Relaxed structures from a DFT study of N on O's site next to N on O's site in GeO2 (P42/mnm)

They can include metastable forms, forms that only their symmetry keeps from distorting, and reference structures, such as a clean host or a free molecule. Many lattices were held, and may come from another functional. Learned potentials proposed many of the starting structures, and made any amorphous part.

A supercell with the defect (48 Ge, 2 N and 94 O atoms, charge +1, net moment 1 μB), relaxed in HSE06:
144
Lattice="0 8.8233 8.6103 8.8233 0 -8.6103 0 8.8233 -8.6103" pbc="T T T"
O 7.542 7.481 -14.359
Ge 8.734 8.937 -14.225
O 7.956 5.271 -12.906
Ge 6.618 6.619 -12.901
O 5.273 7.97 -12.907
O 7.933 9.71 -12.835
Ge 8.806 4.421 -11.476
O 7.449 7.484 -11.458
Ge 4.384 8.818 -11.469
O 5.746 10.165 -11.459
O 7.446 11.886 -11.468
Ge 8.81 13.217 -11.478
Ge 8.822 8.817 -11.425
O 7.947 5.27 -10.035
Ge 6.586 6.618 -10.028
O 5.171 7.94 -10
O 3.54 9.713 -10.049
O 7.959 9.681 -10.023
Ge 6.596 11.032 -10.035
O 5.255 12.389 -10.034
O 7.967 14.08 -10.047
O 7.486 3.035 -8.599
Ge 8.813 4.425 -8.607
O 5.748 5.745 -8.594
O 7.436 7.478 -8.602
Ge 8.807 8.825 -8.594
Ge 4.366 8.886 -8.588
O 5.744 10.178 -8.6
O 7.449 11.878 -8.598
Ge 8.805 13.201 -8.606
O 5.775 14.597 -8.607
O 7.528 16.282 -8.607
N 2.701 7.641 -8.491
N 1.497 7.995 -7.784
O 8.082 0.752 -7.183
Ge 6.612 2.209 -7.172
O 5.277 3.529 -7.166
O 3.603 5.192 -7.158
O 7.953 5.261 -7.169
Ge 6.595 6.615 -7.17
O 5.198 7.956 -7.181
O 7.953 9.681 -7.172
Ge 6.592 11.027 -7.162
Ge 2.197 11.072 -7.184
O 5.258 12.392 -7.16
O 7.962 14.079 -7.164
Ge 6.633 15.446 -7.178
Ge 2.284 6.392 -7.092
O 3.554 9.738 -7.14
Ge 8.807 8.82 -5.757
O 5.8 1.323 -5.738
O 7.486 3.02 -5.739
O 3.061 3.052 -5.733
Ge 4.437 4.368 -5.708
Ge 8.817 4.417 -5.735
O 5.749 5.748 -5.734
O 1.315 5.758 -5.704
O 3.062 7.424 -5.703
O 7.438 7.473 -5.747
Ge 4.389 8.815 -5.725
O 1.342 10.138 -5.749
O 5.746 10.17 -5.732
O 3.031 11.895 -5.727
O 7.444 11.881 -5.731
Ge 4.407 13.248 -5.73
Ge 8.786 13.205 -5.73
O 5.78 14.611 -5.733
O 3.564 0.857 -4.304
Ge 6.583 2.218 -4.282
O 5.265 3.544 -4.286
O 3.553 5.251 -4.297
O 7.955 5.252 -4.306
Ge 2.208 6.626 -4.271
Ge 6.598 6.613 -4.304
O 0.831 7.993 -4.301
O 5.248 7.967 -4.298
O 3.542 9.674 -4.295
O 7.95 9.686 -4.331
Ge 2.207 11.029 -4.293
Ge 6.589 11.034 -4.299
O 0.835 12.357 -4.305
O 5.249 12.391 -4.297
O 3.554 14.102 -4.302
O 3.054 3.078 -2.878
O 1.338 5.783 -2.861
O 5.754 5.756 -2.866
O 7.44 7.474 -2.892
Ge 4.413 8.823 -2.857
Ge 8.797 8.836 -2.934
O 1.352 10.162 -2.86
O 5.754 10.176 -2.865
O 3.049 11.893 -2.857
O 7.457 11.888 -2.87
Ge 4.39 13.255 -2.863
O 1.349 14.556 -2.881
O 5.749 14.594 -2.858
O 3.037 16.294 -2.878
Ge 4.4 4.427 -2.849
O 3.049 7.481 -2.848
O 0.786 16.771 -1.578
Ge 2.202 2.251 -1.452
O 7.959 9.687 -1.47
O 0.847 3.59 -1.442
O 3.553 5.28 -1.422
Ge 2.203 6.617 -1.416
Ge 6.631 6.614 -1.439
O 0.842 7.963 -1.41
O 5.274 7.968 -1.424
O 3.567 9.681 -1.422
Ge 2.199 11.023 -1.426
Ge 6.62 11.026 -1.436
O 0.829 12.347 -1.437
O 5.262 12.373 -1.439
O 3.556 14.121 -1.399
Ge 2.136 15.439 -1.45
O 1.332 1.44 -0.04
O 3.062 3.093 0.001
Ge 4.414 4.427 0.013
O 1.347 5.766 0.012
O 3.056 7.475 0.013
Ge 4.416 8.814 0.009
O 1.352 10.166 0.009
O 5.795 10.156 0.013
O 3.056 11.879 0.007
Ge 4.431 13.19 -0.011
O 1.334 14.496 0.019
O 0.844 3.567 1.442
O 3.563 5.28 1.448
Ge 2.201 6.62 1.443
O 0.835 7.963 1.434
O 5.284 7.968 1.442
O 3.573 9.678 1.442
Ge 2.201 11.014 1.443
O 0.841 12.361 1.455
O 1.348 5.761 2.873
O 3.054 7.475 2.871
Ge 4.41 8.813 2.877
O 1.349 10.167 2.87
Ge 2.193 6.622 4.301
O 0.832 7.964 4.271
Ge 2.193 11.027 4.304
O 0.838 12.385 4.309
O 1.341 10.191 5.726
Ge 0.037 8.833 8.501
